Crystal & System & Method & Remark & Rice-Wang ΔW$_{sep}$ per solute, no solute migration to a better surface site after cleavage (< 0 embrittling) [eV] \\
\hline
P at the Σ3 symmetric tilt boundary with (112) boundary plane and [1$\bar{1}$0] tilt axis in fcc Cu & solute coverage of one atom per 0.63 nm² & PBEsol & only its sign in r2SCAN was checked against measurements & -0.50 \\